DFT results

| Formula | Space group | System | lab value | Functional | Remark | Result |
|---|---|---|---|---|---|---|
| tetragonal Si2CGe | P-4m2, #115 | Al_Si defect (next to 4 C), 25% Al substitution | - | r2SCAN | - | D(E) averaged from about 0.4 eV below to about 0.4 eV above E_F 0.127 states/eV per atom |
| rhombohedral Au4Ag | R-3m, #166 | (10-11) surface, 5.0-Å-thick slab | - | PBE+D4 | - | WF 5.25 eV |
| InGa4P3As2 | Cm | (010) surface, 5.9 Å film | - | LDA | - | electron affinity (EA) 5.02 eV |
| Cu6AlSn | Pmm2 | - | - | PBE | - | formation enthalpy -0.08 eV atom⁻¹ |
| trigonal Au5CuSn6 | P-3m1, #164 | V_Au⁰ defect (site 2 of 3), 36 atoms/cell | - | r2SCAN | - | D(E) averaged from about 0.4 eV below to about 0.4 eV above E_F 0.329 states/eV per atom |
| monoclinic LaYNb2O8 | C2, #5 | Y_Nb⁰ defect (site 1 of 2), 24 atoms/cell | - | PBEsol | - | mean radial displacement of the defect's first coordination shell (positive outward) 0.274 angstrom; largest displacement of a host atom 0.331 angstrom |
| rhombohedral PbSnSSe | R3m, #160 | (11-20) surface, 10.7-Å-thick slab | - | HSE06@PBE | - | theoretical E_gap 0.96 eV |
| Ag2Ga | P-62m | (10-10) surface, 13.6 Å film | - | PBE | - | WF 4.40 eV |
| In2Ga2AlAs5 | Cm | neutral Al-on-In antisite (site 2 of 2), 30-atom cell, from the pure elements | - | PBE | doubtful | E_form -0.60 eV |
| Mo2AsP | Pmc21 | (010) surface, 12.8 Å film | - | LDA | doubtful: it includes the strain energy of another functional's geometry | surface energy 2.61 J/m² |
| orthorhombic Zr2ScN3 | Immm, #71 | - | - | PBEsol | - | density 6.437 g/cm^3; mean NN distance 2.252 angstrom; unit cell dimension a 3.198 angstrom; b 4.522 angstrom; unit cell dimension c 9.612 angstrom; average nearest-neighbor distance around Zr (CN = 6) 2.267 angstrom |
| tetragonal Sn3Ge | P-4m2, #115 | V_Ge⁰ defect, -1.6% biaxial (001) strain, 32-atom supercell, Ge-rich conditions | - | PBEsol | doubtful: it includes the strain energy of another functional's geometry | E_form 1.63 eV |
| orthorhombic RuNiGe2 | Pmn2_1, #31 | (010) surface, 5.7-Å-thick slab | - | PBE | - | surface energy 2.15 J/m² |
| InGaSSe | - | free-standing 2D crystal | - | PBE | - | theoretical width of the largest electronic gap close to E_F 1.366 eV; theoretical energy gap between occupied and unoccupied states 1.366 eV |
| cubic Ag3Pt | Pm-3m, #221 | (111) surface, 6.9-Å-thick slab | - | PET-OMat-S (machine-learned potential) | - | surface energy 0.94 J/m² |
| NaCl-type CeTe | - | (001) surface, 12.5-Å-thick slab | - | PBEsol | - | D(E) averaged from about 0.2 eV below to about 0.2 eV above E_F 3.834 states/eV per atom; spin polarization ratio near the Fermi energy 77.30 %; largest atomic spin magnetic moment 1.003 μB |
| trigonal In2AlAs3 | P3m1, #156 | V_Al⁰ defect (site 1 of 2), 48 atoms/cell | - | PBE | - | largest atomic spin magnetic moment 0.174 μB |
| Ru2Al3 | - | (001) film, about 7 Å thick, with Ge for the outermost Al | - | PBEsol | - | mean NN distance 2.570 angstrom; geometric thickness (center to center of the outermost atoms) 5.676 angstrom; distance from a substituent to the closest unsubstituted atom of the slab 2.552 angstrom |
| LiNbO3-type LiOsO3 | R3c, #161 | (11-20) surface, 5.0-Å-thick slab | - | PBEsol | - | mean NN distance 1.870 angstrom; height difference between the highest and lowest nuclei in the film 4.945 angstrom; minimum distance between any two atoms 1.763 angstrom |
| orthorhombic Sc2GaN3 | Immm, #71 | - | - | PBE | doubtful: it includes the strain energy of another functional's geometry | formation enthalpy -1.22 eV atom⁻¹ |
| monoclinic HfZrO4 | Pc, #7 | (010) surface, 15.7-Å-thick slab | - | PBEsol | - | ionisation energy 7.31 eV |
| monoclinic NbAs2 | C2/m, #12 | Si_As defect (6-fold site), 8.33% Si substitution | - | PBE | - | theoretical energy gap between occupied and unoccupied states 0.000 eV |
| cubic NiAs2 | Fm-3m, #225 | (111) surface, 13.4-Å-thick slab | - | PBEsol | - | surface energy 0.75 J/m² |
| trigonal InGaNAs | P3m1, #156 | V_N⁰ defect, 36-atom supercell, elemental reference states | - | LDA | doubtful: it includes the strain energy of another functional's geometry | E_form 1.54 eV |
| orthorhombic W3Mo2 | Fmmm, #69 | (010) surface, 4.5-Å-thick slab | - | PBEsol | - | mean NN distance 2.569 angstrom; height difference between the highest and lowest nuclei in the film 2.139 angstrom; minimum distance between any two atoms 2.503 angstrom |
| InP | - | - | band gap = 1.35 eV (sphalerite, at Γ) | PBE | - | theoretical E_gap 0.82 eV |
| Sr2PdAu3Ge4 | C222 | - | - | r2SCAN | - | density 9.185 g/cm^3; mean NN distance 2.740 angstrom; unit cell dimension a 6.402 angstrom; b 10.27 angstrom; unit cell dimension c 6.395 angstrom; average nearest-neighbor distance around Pd (CN = 4) 2.552 angstrom |
| rhombohedral SrHfSbBi | R3m, #160 | (11-20) surface, 6.4-Å-thick slab | - | optB88-vdW | - | D(E) averaged from about 0.2 eV below to about 0.2 eV above E_F 0.927 states/eV per atom |
| tetragonal CuInTe2 | I-42d, #122 | (110) surface, 6.5-Å-thick slab | - | PBEsol | - | electron affinity (EA) 4.62 eV |
| orthorhombic CoNiGeSi | Pmm2, #25 | (110) surface, 9.0-Å-thick slab | - | PBEsol | - | D(E) averaged from about 0.2 eV below to about 0.2 eV above E_F 0.641 states/eV per atom |
| cuprite Cu2O | - | O_i⁰ defect, 24-atom simulation cell, O-rich chemical potentials | - | r2SCAN | doubtful: it includes the strain energy of another functional's geometry | E_form -0.23 eV |
| trigonal Ni6AuCu2Sn3 | P-3m1, #164 | - | - | r²SCAN+rVV10 | - | D(E) averaged from about 0.4 eV below to about 0.4 eV above E_F 0.510 states/eV per atom |